Simulation summary

Within GGA-PBEsol, rhombohedral Sb in R-3m (-1% biaxial strain in the (0001) plane) is found to have an isotropically averaged Drude plasma energy of 2.380 eV, an in-plane Drude plasma frequency of 2.530 eV, a c-axis Drude plasma frequency of 2.044 eV, a ⟨ρλ⟩ (orientational average) of 65.43 10⁻¹⁶ Ω m², a product of resistivity and electron mean free path in the ab plane of 60.57 10⁻¹⁶ Ω m² and a product of resistivity and electron mean free path along the c direction of 77.93 10⁻¹⁶ Ω m².
Within GGA-PBE, AlB2-type TiB₂ in P6/mmm (remark: doubtful) is found to have an isotropically averaged Drude plasma energy of 3.525 eV, an in-plane Drude plasma frequency of 3.614 eV and a c-axis Drude plasma frequency of 3.342 eV.
Within r2SCAN meta-GGA, beta-LiAl in Fd3̄m (P = 10 GPa) (remark: doubtful) is found to have an isotropically averaged Drude plasma energy of 2.570 eV.
Within r2SCAN meta-GGA, D022 NbPd₃ (+3.6% shear deformation between [001] and [110]) (remark: doubtful: the differences between the cells may be largely numerical noise or rounding) is found to have an isotropically averaged Drude plasma energy of 4.472 eV and a ⟨ρλ⟩ (orientational average) of 13.64 10⁻¹⁶ Ω m².
Within GGA-PBEsol, hexagonal close-packed Zn (under biaxial strain of +2.4% in the (0001) plane) is found to have an isotropically averaged Drude plasma energy of 9.326 eV, an in-plane Drude plasma frequency of 8.156 eV, a c-axis Drude plasma frequency of 11.31 eV, a ⟨ρλ⟩ (orientational average) of 8.232 10⁻¹⁶ Ω m², a product of resistivity and electron mean free path in the ab plane of 9.874 10⁻¹⁶ Ω m² and a product of resistivity and electron mean free path along the c direction of 6.177 10⁻¹⁶ Ω m². Experiment gives unstrained Zn (P63/mmc) a plasma energy of 10.01 eV and a plasma energy of 10 eV.
Within GGA-PBEsol, Nb2C in P-3m1 (at 3 GPa) (remark: doubtful) is found to have an isotropically averaged Drude plasma energy of 3.392 eV, an in-plane Drude plasma frequency of 3.351 eV and a c-axis Drude plasma frequency of 3.473 eV.
Within r2SCAN meta-GGA, MoCu2Al in F-43m (remark: doubtful) is found to have an isotropically averaged Drude plasma energy of 4.456 eV and a ⟨ρλ⟩ (orientational average) of 13.25 10⁻¹⁶ Ω m².
AlGaNAs in Pmm2 was studied in GGA-PBEsol (remark: doubtful), where its isotropically averaged Drude plasma energy equals 2.683 eV.